DFT results

Within DFT (PBEsol), In2O3 [C2/m] (+1.5% biaxial strain in the (001) plane) is found to have a reciprocal of the direction-averaged inverse hole effective mass of 1.444 m0, an E_strained − E_unstrained of 3.864 meV atom⁻¹ and a ⟨σ∥⟩ (tension positive) of 2.929 GPa.